gas-phase reaction Al(N(CH3)2)2(dmap) → AlH(N(CH3)2)(dmap) + CH3NCH2, dmap: 1-dimethylamino-2-propoxide | PBE0-D3(BJ) (remark: not checked against measurements) | reaction enthalpy at 298 K: 170.4 kJ/mol | reaction entropy at 298 K and 1 bar: 179 J/(mol K)
F-doped Σ3 (112)[1-10] symmetric tilt grain boundary of fcc Cu, solute coverage of one atom per 0.63 nm² | r2SCAN meta-GGA (remark: this method missed its lab check) | segregation energy from a substitutional site in bulk Cu (negative if bound) (most stable site): -0.47 eV
GaN, complex formed by B at the Ga position and a Ga monovacancy, total magnetic moment 1 μB for q = -2 and 0 μB for q = -3 | HSE06 + one-dimensional multiphonon theory (remark: the carrier changes its orbital on the way; from an extrapolated curve; other routes probably dominate; such values missed their lab check badly, and real capture can be far faster) | direct multiphonon capture cross-section at 300 K (hole capture at charge -3): 1.3e-22 cm² | direct multiphonon capture cross-section at 150 K (hole capture at charge -3): 4.4e-23 cm² | direct multiphonon capture cross-section at 450 K (hole capture at charge -3): 8.4e-22 cm² | direct multiphonon capture coefficient at 300 K (hole capture at charge -3): 1.3e-15 cm³/s | activation energy of the capture cross-section near 300 K (hole capture at charge -3): 0.09 eV
gas-phase reaction In(thd) → In + thd, thd: 2,2,6,6-tetramethyl-3,5-heptanedionato | a collision-limit estimate on PBE0-D3(BJ) (remark: not checked against measurements; spin-orbit coupling is treated only roughly) | log10 of an upper bound on the high-pressure rate constant in s⁻¹ (200 °C): -23.5 | log10 of an upper bound on the high-pressure rate constant in s⁻¹ (300 °C): -16.3 | log10 of an upper bound on the high-pressure rate constant in s⁻¹ (400 °C): -11.2
OH adlayer on Si-terminated C54-TiSi₂(111), simulation cell of 1.36 nm² in the surface plane | rev-vdW-DF2 (remark: not checked against measurements; the surface itself rearranges; may be far too high, as forms that rebuild the surface were set aside) | mean formation energy per adsorbate (8.8 per nm², against H2O(g) and H2(g)): -1.13 eV | mean formation energy per adsorbate (11.0 per nm², against H2O(g) and H2(g)): -1.09 eV | mean formation energy per adsorbate (13.2 per nm², against H2O(g) and H2(g)): -1.07 eV
Ti impurity in a Σ3(110) twist boundary of BCC Mo, on Mo sites, solute coverage 2.37 atoms/nm² | r2SCAN meta-GGA (remark: the solute's site lies off the boundary plane) | shortest Ti-Mo distance: 2.73 Å | Bader charge of the Ti solute: 1.21 e | expansion normal to the boundary, relative to the clean one: 0.00 Å
dissociative electron ionisation of an isolated CH₂FCF₃ molecule giving neutral CH₂FCF₂, F⁺ and 2 outgoing electrons, parent molecule: 1,1,1,2-tetrafluoroethane | ωB97M-V//ωB97X-D3(BJ) | thermochemical threshold energy at 0 K: 22.82 eV
H-passivated Ge(111), reaction SiHCl3(g) + H* → SiHCl2* + HCl(g) (exchange with a surface group; the two bonds swap partners) at a surface Ge atom, 1.25 nm² slab cell | RPBE//r²SCAN+rVV10 (remark: not checked against measurements) | activation barrier (from the adsorbed state): 2.29 eV | transition-state energy (relative to the separated reactants): 2.48 eV | reverse barrier (from the adsorbed products): 1.62 eV | overall barrier (largest rise from any state to a later one, desorption included): 2.48 eV
Sc,Ta-codoped polar orthorhombic ZrO₂ (Pca2₁) with 3.12% Sc and 3.12% Ta on the cation sites, fully relaxed, single Zr₃₀ScTaO₆₄ SQS | r²SCAN+rVV10 | mean static permittivity (at fixed strain): 25.1 | static permittivity along the long axis a (at fixed strain): 21.5 | static permittivity along b (at fixed strain): 27.1 | static permittivity along the polar axis c (at fixed strain): 26.8
dissociation of gaseous Fe(CO)₄(OH₂) into Fe(CO)₄ and H₂O | PBE0-D3(BJ)//ωB97X-D3(BJ) (remark: not checked against measurements; the double hybrid and the other functionals disagree; a ground state's spin is unsure) | bond dissociation energy at 0 K: 0.29 eV
tetragonal Hf₀.₅Zr₀.₅O₂ in P42/nmc with La at 3.12% and Sc at 3.12% of the cation sites and O vacancies at 1.56% of the O sites for charge neutrality, fully relaxed, single Hf₁₅Zr₁₅LaScO₆₃ SQS | r²SCAN+rVV10 (remark: the tetragonal cell is distorted, and is tetragonal only on average) | effective coordination number of Sc: 6.2 | mean bond length of Sc: 2.152 Å | effective coordination number of O: 3.4 | mean bond length of O: 2.145 Å
amorphous In-Ga-Zn oxide (In:Ga:Zn = 10:1:1), In atom (bonded to 5 O at 2.11 to 2.23 Å), defect-free, quenched sample 1 | r2SCAN meta-GGA (remark: such values missed their lab check, which had only other elements; a learned potential made the glass) | quadrupole coupling C_Q of ¹¹⁵In: 180 MHz | field-gradient asymmetry η: 0.64
amorphous indium zinc oxide with an atomic In:Zn ratio of 1:1, In atom (bonded to 5 O at 2.01 to 2.35 Å), undefected host, quenched structure no. 2 | r²SCAN with semicore states (remark: such values missed their lab check, which had only other elements; a learned potential made the glass; the sign means little, as η is near 1) | quadrupole coupling C_Q of ¹¹⁵In: 234 MHz
InGaZnO₄ (amorphous, quench rate = 270 K/ps), Zn atom (with a share of the trapped electrons; neighbours O at 1.89, 1.94 and 2.07 Å; nearest metal In at 2.50 Å; 3.5 Å from the defect) at interstitial H (charge -1; as a hydroxyl; nearest metals Ga at 2.5 Å, Zn at 2.6 Å, Ga at 2.6 Å, In at 2.8 Å and Ga at 3.0 Å) | LAK on r²SCAN geometries (remark: such values missed their lab check; a learned potential made the glass; metals trap two of the electrons, and in HSE06 such forms are almost never as stable as charge +1; includes a lasting rearrangement of the glass) | quadrupole coupling C_Q of ⁶⁷Zn: 22.7 MHz | field-gradient asymmetry η: 0.17
clean Si(001)-2×1, reaction SiH3Cl(g) → SiH2Cl* + H* (dissociative adsorption) at facing atoms of two dimer rows (bare Si and bare Si), 2.36 nm² cell | rev-vdW-DF2//r²SCAN+rVV10 (remark: r2SCAN+rVV10 missed its lab check on barriers) | activation barrier (from the adsorbed state): 0.06 eV | transition-state energy (relative to the separated reactants): -0.39 eV | reverse barrier: 1.32 eV | overall barrier (largest rise from any state to a later one): 0.06 eV
gas-phase dissociative ionization e⁻ + IrCp(chd) → IrCp⁺ + chd + 2 e⁻, chd: 1,3-cyclohexadiene | ωB97M-V//ωB97X-D3(BJ) (remark: not checked against measurements) | thermochemical threshold energy at 0 K: 11.15 eV
(112) slab of tetragonal MoSi₂ with one I atom substituted at the Mo site 3.1 Å below its Si-terminated surface | BEEF-vdW on rescaled rev-vdW-DF2 geometries (remark: the same calculation in rev-vdW-DF2 missed its lab check on pure metals; metastable, as a structure with a displaced host atom lies over 1 eV lower) | substitution energy (I taken from gaseous HI minus ½ H2, Mo returned to solid Mo): 6.96 eV
gas-phase reaction GaH3 → GaH2 + H | r²SCAN-D4//PBE0-D3(BJ) (remark: not checked against measurements) | bond dissociation enthalpy at 298 K: 327.6 kJ/mol
non-crystalline Si₃N₄ with 4.3 surface NH₂ and 4.3 surface NH per square nanometer, reaction [C5H7O2]* + Ru(cymene)(chd) → [C5H7O2]Ru(cymene)* + chd (Ru(cymene)(chd) = (1,3-cyclohexadiene)(p-cymene)ruthenium) at a full inhibitor layer of acetylacetone (enol) (bound by Hacac + NH2* → C5H7O2* + NH3; 3.4 per nm²), less one molecule per cell,, lateral cell area: 1.16 nm² | optB88-vdW//r²SCAN+rVV10 (remark: not checked against measurements; a spectator ligand has slipped on or left its metal; its edge-sharing tetrahedra may be unusually reactive; one patch of a glass that a learned potential made; the slab has a lower form) | reaction energy (from the separated reactants to the separated products): 1.65 eV
reaction SiN(C(CH3)(NCH3))(CH3)* → Me-amd* + Si* on Si-terminated IrSi(011) (axes b < a < c), Me-amd: N,N'-dimethylacetamidinate | optB88-vdW//rev-vdW-DF2 (remark: the same calculation in rev-vdW-DF2 missed its lab check) | activation barrier from the adsorbed reactant: 0.98 eV
the gas-phase abstraction Ru(C2H5)Cp(CO)2 + CH3 → Ru(CH3CH)Cp(CO)2 + CH4 | transition-state theory with Eckart tunneling on ωB97M-V//ωB97X-D3(BJ) (remark: not checked against measurements) | log10 of the reaction probability per collision (100 °C, high-pressure limit): -8.4 | log10 of the reaction probability per collision (200 °C, high-pressure limit): -7.6 | log10 of the reaction probability per collision (300 °C, high-pressure limit): -7.0 | log10 of the reaction probability per collision (400 °C, high-pressure limit): -6.6
amorphous multicomponent oxide with In, Ga and Zn cations in a mole ratio of 3:1:2, O atom (neighbours Ga at 1.82 Å (which has 4 O), In at 2.11 Å (5 O), Zn at 2.18 Å (4 O), In at 2.22 Å (6 O); 1.58 Å from the defect) at an O vacancy (charge +2; the missing O was bonded to 1 In, 2 Ga and 1 Zn; nearest metals Zn at 2.0 Å, In at 2.1 Å, Ga at 2.2 Å, Ga at 2.3 Å and In at 3.7 Å) | LAK ΔSCF on r²SCAN geometries (remark: not checked against measurements; a learned potential made the glass; includes a lasting rearrangement of the glass; without the cell's charged background, about 0.2 eV higher per unit of positive charge) | core-level O 1s binding-energy shift (relative to its element's mean in the defect-free film): 0.68 eV
amorphous multicomponent oxide with In, Ga and Zn cations in a mole ratio of 4:2:3, O atom (bonded to 3 In and 1 Zn at 1.97 to 2.20 Å), undefected host, quenched structure no. 1 | r²SCAN with semicore states (remark: such values missed their lab check; a learned potential made the glass) | quadrupole coupling C_Q of ¹⁷O: -1.66 MHz
a single Mg adatom on bare MgO(100) | DFT (PBEsol) (remark: the same calculation in r2SCAN+rVV10 missed its lab check on metal adatoms) | adsorption energy from the free atom (negative if bound): -0.469 eV
reaction RhCp(CO)2* + O* → RhCp(CO)* + CO2* on Rh(111) precovered with 10.2 O per nm², simulation cell of 1.57 nm² in the surface plane | RPBE//rev-vdW-DF2 | activation barrier from the separately adsorbed reactants: 1.26 eV
YSi (Cmcm), Y on Si's site | PBEsol + dilute-defect thermodynamics (remark: not checked against measurements) | effective (Arrhenius) formation energy at 300 °C (stoichiometric crystal): 4.71 eV | effective (Arrhenius) formation energy at 300 °C (0.2 at.% excess Si): 7.23 eV | effective (Arrhenius) formation energy at 300 °C (0.2 at.% excess Y): 0.11 eV
TiC (Fm-3m), O randomly substituted for C, defect-to-lattice-site ratio 5.8:100, corresponding to 12% of the carbon positions | DFT (PBEsol) | typical distance from O to the nearest O: 3.02 Å | typical distance from O to the nearest C: 2.99 Å | typical distance from O to the nearest Ti: 2.11 Å | typical distance from C to the nearest C: 3.02 Å | typical distance from C to the nearest Ti: 2.10 Å | typical distance from Ti to the nearest Ti: 2.99 Å
Cu₂O(100) with 5.6×10¹⁴ cm⁻² bridging OH (copper native oxide model), reaction Hf(NEtMe)4 → Hf(NEtMe)3* + NEtMe* (with further changes of bonds; Hf(NEtMe)4 = tetrakis(ethylmethylamido)hafnium), supercell area 1.43 nm², p_gas = 10 Pa | transition-state theory on optB88-vdW//r²SCAN+rVV10 (remark: r2SCAN+rVV10 missed its lab check on sticking probabilities; a higher saddle may lie on the way; an unconfirmed saddle; from a constrained structure, not a true saddle; with estimated vibrations) | log10 of the rate constant of the reaction from the adsorbed state in s⁻¹ (250 °C): 7.4
bcc-W(110)/H/bcc-W(110) with an interfacial H areal density of 12.3 nm⁻², bottom layer named first, in-plane close-packed directions parallel | RPBE (remark: the same calculation in r2SCAN missed its lab check; an idealized interface; a lower structure may exist) | work of separation (at the weakest cut): 4.07 J/m²
monoclinic HfO2 (P21/c), interstitial Ti, in its lowest form at each charge | r2SCAN meta-GGA (remark: the supercell may bias an open shell's anisotropy; not checked against measurements) | slope of the formation energy with tensile biaxial strain in the (001) plane (charge +3, Fermi level at the valence band top): -122 meV/% | slope of the formation energy with tensile strain under uniaxial stress along [100] (charge +3, Fermi level at the valence band top): 55 meV/%
the intermediate in the aqueous cleavage of the Si-O bond of Si(OSiH3)2(SiH3)-OSiH3 (a cluster model of silicon's native oxide) by OH⁻, 3 further explicit waters, etchant at 1 mol/L, associative path; at this point: adduct | ωB97M-V/SMD//B3LYP-D4 | Si-O Wiberg bond order (bond to the leaving group): 0.49 | intrinsic atomic orbital charge on the central Si: 1.51 e | intrinsic atomic orbital charge on the leaving O: -1.01 e
amorphous multicomponent oxide with In, Ga and Zn cations in a mole ratio of 2:3:1, O atom (neighbours Ga at 1.86 Å (which has 3 O), Zn at 1.89 Å (3 O), In at 2.11 Å (5 O); 2.09 Å from the defect) at an O vacancy holding one H (charge +1; as H on metal; the missing O was bonded to 2 In, 1 Ga and 1 Zn; nearest metals Ga at 1.8 Å, In at 2.1 Å, Zn at 2.5 Å, In at 2.5 Å and In at 3.6 Å) | HSE06 on r²SCAN geometries (remark: such values missed their lab check; a learned potential made the glass) | quadrupole coupling C_Q of ¹⁷O: 5.33 MHz | field-gradient asymmetry η: 0.24